HfNb4C2N3 (space group R3m, rhombohedral); DFT (PBEsol); length of lattice vector a 3.136 Å; c-axis length 38.43 Å; density 9.376 g cm⁻³; mean nearest-neighbor separation 2.199 Å
Cu2SiO4 (space group I41/amd), +0.8% biaxial strain in the (001) plane; DFT (PBE); length of lattice vector a 5.435 Å; c-axis length 10.82 Å; density 4.553 g cm⁻³; mean nearest-neighbor separation 1.742 Å; shortest O–neighbor distance in the first coordination shell 1.658 Å; largest O–ligand distance in the first coordination shell 1.658 Å
Co3Fe (space group Pm-3m, cubic); DFT (PBEsol); length of lattice vector a 3.487 Å; density 9.114 g cm⁻³; mean nearest-neighbor separation 2.465 Å
ordered Hg0.5Zn0.5O (space group P3m1, trigonal); DFT (PBEsol); length of lattice vector a 3.334 Å; c-axis length 5.922 Å; density 8.677 g cm⁻³; mean nearest-neighbor separation 2.012 Å
GeSi2O6 (space group C2, monoclinic), +1.2% (001) biaxial strain; DFT (PBEsol); length of lattice vector a 8.763 Å; cell length b 4.978 Å; c-axis length 5.481 Å; density 3.123 g cm⁻³; mean nearest-neighbor separation 1.635 Å; shortest Ge–neighbor distance in the first coordination shell 1.740 Å
MgLaYO4 (space group I4mm, tetragonal), at 2 gigapascals; DFT (r2SCAN); length of lattice vector a 3.811 Å; c-axis length 12.13 Å; density 5.959 g cm⁻³; mean nearest-neighbor separation 2.067 Å; shortest Mg–neighbor distance in the first coordination shell 1.905 Å; largest Mg–ligand distance in the first coordination shell 2.293 Å
ordered In0.75Ga0.25Se (space group P3m1, trigonal), -1% (0001) biaxial strain; PBE+D3(BJ); length of lattice vector a 3.926 Å; c-axis length 16.69 Å; density 5.442 g cm⁻³; mean nearest-neighbor separation 2.608 Å; shortest Ga–neighbor distance in the first coordination shell 2.527 Å; largest Ga–ligand distance in the first coordination shell 2.625 Å
NiFe (space group P2/m, monoclinic); DFT (PBE); length of lattice vector a 4.397 Å; cell length b 2.522 Å; c-axis length 8.352 Å; density 8.337 g cm⁻³; mean nearest-neighbor separation 2.498 Å; angle between the a and c axes of the conventional cell 99.80 degrees; vs expt.: NiFe (tetrataenite, P4/mmm): density = 8.28 g/cm³
Sc5In2N7 (space group I4/mmm, tetragonal), uniaxial strain ∥ [001]: -1.5%; DFT (PBE); length of lattice vector a 3.241 Å; c-axis length 31.75 Å; density 5.500 g cm⁻³; mean nearest-neighbor separation 2.243 Å; shortest In–neighbor distance in the first coordination shell 2.292 Å; largest In–ligand distance in the first coordination shell 2.332 Å
MgPb (space group P4/mmm, tetragonal), +3.6% (001) biaxial strain; DFT (PBE); length of lattice vector a 3.828 Å; c-axis length 3.662 Å; density 7.163 g cm⁻³; mean nearest-neighbor separation 3.268 Å; shortest Pb–neighbor distance in the first coordination shell 3.268 Å; largest Pb–ligand distance in the first coordination shell 3.828 Å
Co6TiSiGe5 (space group P6mm, hexagonal), uniaxial strain ∥ [0001]: +0.75%; DFT (PBEsol); length of lattice vector a 4.914 Å; c-axis length 7.673 Å; density 8.203 g cm⁻³; mean nearest-neighbor separation 2.418 Å; shortest Si–neighbor distance in the first coordination shell 2.530 Å; largest Si–ligand distance in the first coordination shell 2.546 Å
ordered Ta0.5Nb0.5O2 (space group Pmmm, orthorhombic), uniaxial strain ∥ [010]: +2.4%; DFT (r2SCAN); length of lattice vector a 2.853 Å; cell length b 7.171 Å; c-axis length 7.013 Å; density 7.821 g cm⁻³; mean nearest-neighbor separation 2.022 Å; shortest Ta–neighbor distance in the first coordination shell 1.978 Å